DFT results

Within dielectric-dependent PBE0, amorphous BeO on InP (remark: a learned potential made the glass; this method failed its lab check) is found to have a computed E<sub>g</sub> (insulator) of 8.335 eV. Within r²SCAN+rVV10, a rhombohedral Al<sub>2</sub>O<sub>3</sub>(01-12)/rock-salt NbN(100) stack (remark: this method missed its lab check) is found to have an out-of-plane ε<sub>∞</sub> of the film of 3.11.